{"formula": "BaFe₂Si", "sg": "P6₃/mmc", "xc": "DFT (PBEsol)", "elastic stiffness constant C33 [GPa]": 129.8, "elastic stiffness constant C44 [GPa]": 11.72, "largest local spin magnetic moment μ_spin [μB]": 0.909, "ν_H": 0.331}